Calculated properties

Ta2ZrNbSi3Ge (space group Pm), 2 + 2 superlattice by DFT-LDA (remark: doubtful: it includes the strain energy of another functional's geometry) => E$_{form}$ -0.4 eV atom⁻¹